| Formula | Case | Method | Remark | Mean energy of reaction per molecule [eV] | Reaction energy of putting back the most weakly held molecule [eV] |
|---|---|---|---|---|---|
| W(110) (clean surface) | full inhibitor layer of diethyl sulfide (bound by Et2S → C2H5S* + C2H5*), 2.7 molecules per nm² in a 1.48 nm² surface cell | optB88-vdW//r²SCAN+rVV10 | r2SCAN+rVV10 missed its lab check on layers' densities and losses | -2.88 | -2.61 |
| amorphous SiO2 with 4.1 OH per nm² | full inhibitor layer of butanoic acid (bound by nPrCOOH + OH* → C4H7O2* + H2O), 1.45 nm² cell, 3.4 molecules per nm² | optB88-vdW//r²SCAN+rVV10 | r2SCAN+rVV10 missed its lab check on layers' densities and losses; one patch of a glass that a learned potential made; the slab has a lower form | -0.15 | -0.17 |